PBE+D3(BJ) gives a nanosheet of WPBr (R3m, no. 160) (2-layer slab) a mean NN distance of 2.503 Å, a distance between the outermost atomic planes of 9.675 Å and an avg. interlayer spacing of 6.233 Å.
LDA predicts that the Mg4SSe3 (11-20) surface (R3m, no. 160) (film thickness 10.3 Å) has a mean NN distance of 2.460 Å, a film thickness measured between the outermost atomic centers of 8.647 Å and a shortest nearest-neighbor distance of 2.340 Å.
GGA-PBE gives the Ga2AlPAs2 (0 1 0) surface (Imm2, no. 44) (film thickness 12.0 Å) a mean NN distance of 2.412 Å, a film thickness measured between the outermost atomic centers of 10.46 Å and a shortest nearest-neighbor distance of 2.360 Å.
r²SCAN gives the PbSbS2Br (1 0 0) surface (C2/m, no. 12) (film thickness 20.5 Å) a mean NN distance of 2.675 Å, a film thickness measured between the outermost atomic centers of 20.56 Å and a shortest nearest-neighbor distance of 2.370 Å.
GGA-PBEsol predicts that the (11-20) surface of AgAl (R-3m) (8.8 Å film) has a mean NN distance of 2.716 Å, a film thickness measured between the outermost atomic centers of 7.203 Å and a shortest nearest-neighbor distance of 2.683 Å.
GGA-PBEsol predicts that the (001) surface of Ti2SnGeO8 (Immm) (9.8 Å film) has a mean NN distance of 1.889 Å, a film thickness measured between the outermost atomic centers of 8.956 Å and a shortest nearest-neighbor distance of 1.815 Å.
GGA-PBEsol gives the Co3Pd (1 0 0) surface (Imm2, no. 44) (film thickness 5.1 Å) a mean NN distance of 2.384 Å, a film thickness measured between the outermost atomic centers of 4.225 Å and a shortest nearest-neighbor distance of 2.353 Å.
GGA-PBE predicts that the rutile TiO2 (0 0 1) surface (film thickness 4.5 Å) has a mean NN distance of 1.881 Å, a film thickness measured between the outermost atomic centers of 2.886 Å and a shortest nearest-neighbor distance of 1.864 Å.
GGA-PBEsol gives the (001) surface of ZrGe2 (Cmcm) (9.4 Å film) a mean NN distance of 2.631 Å, a film thickness measured between the outermost atomic centers of 7.763 Å and a shortest nearest-neighbor distance of 2.506 Å.
r²SCAN gives the LaPtIn (10-10) surface (P-62m, no. 189) (film thickness 19.8 Å) a mean NN distance of 2.917 Å, a film thickness measured between the outermost atomic centers of 18.44 Å and a shortest nearest-neighbor distance of 2.784 Å.
PBE+D3(BJ) predicts that a nanosheet of tetradymite-type Sb2SeTe2 (2-layer slab) has a mean NN distance of 2.984 Å, a distance between the outermost atomic planes of 16.88 Å and an avg. interlayer spacing of 9.821 Å.
GGA-PBE predicts that the hcp Tb (0001) surface (P63/mmc, no. 194) (film thickness 5.8 Å) (remark: not the ground state) has a mean NN distance of 3.400 Å, a film thickness measured between the outermost atomic centers of 2.691 Å and a shortest nearest-neighbor distance of 3.400 Å.
r²SCAN predicts that the Sc3InAlN5 (0 1 0) surface (Imm2, no. 44) (film thickness 4.5 Å) has a mean NN distance of 2.137 Å, a film thickness measured between the outermost atomic centers of 2.534 Å and a shortest nearest-neighbor distance of 1.982 Å.
GGA-PBEsol predicts that the B1 CdSe (1 1 0) surface (film thickness 12.0 Å) has a mean NN distance of 2.704 Å, a film thickness measured between the outermost atomic centers of 10.13 Å and a shortest nearest-neighbor distance of 2.672 Å.
GGA-PBE predicts that the Ru2GeSi (1 0 0) surface (P21, no. 4) (film thickness 19.2 Å) has a mean NN distance of 2.435 Å, a film thickness measured between the outermost atomic centers of 17.74 Å and a shortest nearest-neighbor distance of 2.390 Å.
GGA-PBE gives the (11-20) surface of CoAg (R-3m) (9.5 Å film) a mean NN distance of 2.527 Å, a film thickness measured between the outermost atomic centers of 8.503 Å and a shortest nearest-neighbor distance of 2.287 Å.
r²SCAN predicts that the Ba2YNbO6 (1 1 0) surface (Fm-3m, no. 225) (film thickness 11.9 Å) has a mean NN distance of 2.156 Å, a film thickness measured between the outermost atomic centers of 11.36 Å and a shortest nearest-neighbor distance of 1.833 Å.
GGA-PBEsol predicts that the InGaNAs (11-20) surface (P3m1, no. 156) (film thickness 3.6 Å) has a mean NN distance of 2.068 Å, a film thickness measured between the outermost atomic centers of 3.029 Å and a shortest nearest-neighbor distance of 1.853 Å.
GGA-PBE predicts that the Ir2P (1 1 1) surface (Fm-3m, no. 225) (film thickness 9.7 Å) has a mean NN distance of 2.396 Å, a film thickness measured between the outermost atomic centers of 7.869 Å and a shortest nearest-neighbor distance of 2.389 Å.
GGA-PBE gives the B20 NiSi (0 0 1) surface (P213, no. 198) (film thickness 6.8 Å) a mean NN distance of 2.323 Å, a film thickness measured between the outermost atomic centers of 5.356 Å and a shortest nearest-neighbor distance of 2.292 Å.
PBE+D3(BJ) predicts that a nanosheet of PtSTe (P63mc, no. 186) (2-layer slab) has a mean NN distance of 2.545 Å, a distance between the outermost atomic planes of 8.508 Å and an avg. interlayer spacing of 5.462 Å.
LDA gives the polar orthorhombic ZrO2 (1 0 0) surface (film thickness 5.2 Å) a mean NN distance of 1.997 Å, a film thickness measured between the outermost atomic centers of 4.466 Å and a shortest nearest-neighbor distance of 1.994 Å.
GGA-PBE predicts that the Ga2Al3Sb5 (11-20) surface (R3m, no. 160) (film thickness 8.8 Å) has a mean NN distance of 2.683 Å, a film thickness measured between the outermost atomic centers of 7.227 Å and a shortest nearest-neighbor distance of 2.669 Å.
PBE+D3(BJ) predicts that a nanosheet of InSb (P4/nmm, no. 129) (4-layer slab) has a mean NN distance of 2.994 Å, a distance between the outermost atomic planes of 18.00 Å and an avg. interlayer spacing of 4.805 Å.